We ran ωB97M-V/C-PCM//B3LYP-D4 on the Si-C bond-breaking step in wet etching of low-k OSG (modeled by the Si(OH)F2-CH3 cluster) by aqueous F⁻ (3 added explicit waters, c(etchant) = 1 mol/L, along the associative path) (remark: this method missed its lab check) and found that its Gibbs energy of the reactant complex relative to the separated reactants (25 °C) is 17.8 kJ/mol, its Gibbs energy of the first transition state relative to the separated reactants (Si-F forms, 25 °C) is 25.1 kJ/mol, its Gibbs energy of the intermediate relative to the separated reactants (adduct, 25 °C) is 9.5 kJ/mol, its Gibbs energy of the second transition state relative to the separated reactants (Si-O forms, Si-C breaks and H transfer, 25 °C) is 143.3 kJ/mol and its Gibbs energy of the product complex relative to the separated reactants (25 °C) is -98.0 kJ/mol. When Si on Cu's site in CuAl2 [I4/mcm] is calculated with r2SCAN + defect scattering theory (remark: not checked against measurements), the residual resistivity in the dilute limit (averaged over directions) is 3.18 μΩ cm per at.%, the residual resistivity in the dilute limit (along a) is 3.40 μΩ cm per at.% and the residual resistivity in the dilute limit (along c) is 2.72 μΩ cm per at.%.